SiTi (space group Pnma), freestanding [001]-oriented nanowire, 0.48 nm in diameter,, 6 atoms per unit cell, composition Ti3Si3
functional: PBEsol on rescaled r2SCAN geometries
remark: partly reconstructed from the ideal cut; functionals differ widely on its moments
largest atomic moment, m_max: 0.00 μB

pre-reactive complex for the protonolysis reaction HfF4 + HCOOH → Hf(HCOO)F3 + HF in the gas phase, multiplicity = 1
functional: PW6B95-D3(BJ)//ωB97X-D3(BJ)
remark: not checked against measurements
enthalpy relative to the separated reactants at 298 K: -91.9 kJ/mol

wurtzite ZnO (space group P63mc), Hf on Zn's site, charge +2, no free-carrier scattering, 1e20 defects/cm³, averaged over directions
functional: PBEsol (partly with r2SCAN force constants) + T-matrix and Boltzmann transport
remark: the same calculation in r2SCAN missed its lab check on dopants that give free carriers; the change in the bonds probably reaches beyond the atoms calculated
phonon thermal conductivity at 300 K with the defect's mass mismatch but unchanged force constants: 30.9 W/mK

(OH + H)/Si(100)-(2×1) (one pair per dimer, all OH on one side of the row), surface O atom (bonded to H, and to Al of the adsorbate; 0.4 Å below the adsorbate-free surface's top heavy atom) beside reacted AlMe3 (split into C2H7AlO (with OH from the slab, on O) and CH3 (on Si)), adsorption density 0.85 nm⁻²
functional: r2SCAN+rVV10
remark: other products may be lower
r(O-H): 0.96 Å
O–Al(ads) bond length: 1.75 Å

one added water molecule (whole or as two hydroxyls) in amorphous In-Ga-Zn oxide (In:Ga:Zn = 3:1:2), at a site beside a void where it rests at charge 0 as two hydroxyls, with O bonded to In at 2.19 Å, In at 2.21 Å, In at 2.27 Å, and O bonded to Zn at 2.03 Å, In at 2.10 Å
functional: HSE06
remark: a learned potential made the glass; not checked against measurements, and a related check on crystals missed; one site in one model; includes a lasting rearrangement of the glass
E_2OH − E_molecule: -1.21 eV

bare TiN(100), reaction [C5H8O2]H* + RuO4 → [C5H8O2]ORuO2(OH)* at a full inhibitor layer of pivalic acid (bound by tBuCOOH → C5H9O2* + ½ H2; 3.9 per nm²), 1.78 nm² cell, gas at 10 Pa
functional: transition-state theory on optB88-vdW//r2SCAN+rVV10
remark: not checked against measurements; an unconfirmed saddle; each molecule is taken to wait as the bound ion; its electronic state is in doubt; the adsorbed precursor is ionized, so this holds only at about one per cell; the reference layer relaxed to a lower form; with estimated vibrations
log10 of the net rate per site in s⁻¹ at 150 °C, ignoring competing reactions: -7.1
log10 of the net rate per site in s⁻¹ at 250 °C, ignoring competing reactions: -5.4
log10 of the net rate per site in s⁻¹ at 350 °C, ignoring competing reactions: -5.8

silylated alpha-cristobalite SiO2 (101) surface, 2.4 O-SiMe3 and 2.4 OH per square nanometer, etch step (*O)Si(CH3)3 + HF(g) + NH3(g) → (*O)SiF(CH3)2 + CH4(g) + NH3(g) (HF replacing CH3, with NH3 as the proton's relay), surface area of 1.63 nm² per cell
functional: transition-state theory on r2SCAN+rVV10
remark: this method missed its lab check on barriers; a higher saddle may lie on the way
log10 of the rate constant (s⁻¹) from the adsorbed state at 25 °C: -22.9
log10 of the rate constant (s⁻¹) from the adsorbed state at 250 °C: -7.6
log10 of the rate constant (s⁻¹) from the adsorbed state at 600 °C: 0.5

antiparallel bilayer of PtSe2 on GaSe with its upper layer shifted 5/6 of the cell's long diagonal from AbbA AcB stacking, sites lettered from the bottom, anions in capitals, strained to a common lattice, AbbA BaC is at 1/3
functional: r2SCAN+rVV10
remark: not checked against measurements
total energy minus that of the AbbA BaC structure: 48.66 meV per unit cell
interlayer distance between facing atomic planes: 3.596 Å
electrostatic potential jump from the vacuum below to the vacuum above: -109.6 mV

gas-phase dissociation InEt2(hmds) → InEt(hmds) + C2H5, hmds: bis(trimethylsilyl)amido
functional: B2GP-PLYP-D3(BJ)//ωB97X-D3(BJ)
remark: not checked against measurements
BDE(0 K): 2.43 eV

gas-phase reaction WCl5 + C6H5OH → W(OC6H5)Cl4 + HCl, second reactant: a molecular model of a phenolic hydroxyl; surface modeled: an oxidised carbon mask, or a resist
functional: transition-state theory with Eckart tunneling on PBE0-D3(BJ)//ωB97X-D3(BJ)
remark: not checked against measurements; strong spin-orbit coupling is left out
log10 rate constant (cm3 molecule-1 s-1, 100 °C, high-P limit): -15.9
log10 rate constant (cm3 molecule-1 s-1, 200 °C, high-P limit): -15.8
log10 rate constant (cm3 molecule-1 s-1, 300 °C, high-P limit): -15.7
log10 rate constant (cm3 molecule-1 s-1, 400 °C, high-P limit): -15.6

gaseous SiFI2, name: fluorodiiodosilyl radical
functional: ωB97M-V//ωB97X-D3(BJ)
I 5p contribution to the orbital occupied by the extra electron at the optimized anion geometry: 44 %
Si 3s contribution to the orbital occupied by the extra electron at the optimized anion geometry: 25 %
Si 3p contribution to the orbital occupied by the extra electron at the optimized anion geometry: 25 %
F 2p contribution to the orbital occupied by the extra electron at the optimized anion geometry: 4 %
rms radius of the added electron's orbital at the anion equilibrium geometry: 2.3 Å

bare Ru(0001) versus amorphous HfO2 with 6.7 OH per nm², initial uptake of HfCl4 after the inhibitor bis(dimethylamino)dimethylsilane (100 Pa; a layer with a one-molecule gap in each cell wherever it stays), precursor at 10 Pa
functional: transition-state theory on rev-vdW-DF2//r2SCAN+rVV10 (no better than guessing on published processes)
remark: this method missed its lab check on sticking probabilities; first steps on ideal surfaces, not a film's selectivity; one patch of a glass that a learned potential made; this approach missed its lab check on selectivity; uptake on HfO2 may be too high; uptake on Ru(0001) may be too high
log10 of the uptake rate ratio of Ru(0001) to HfO2 at 150 °C: 0.0
log10 of the uptake rate ratio of Ru(0001) to HfO2 at 250 °C: 0.0
log10 of the uptake rate ratio of Ru(0001) to HfO2 at 350 °C: 0.0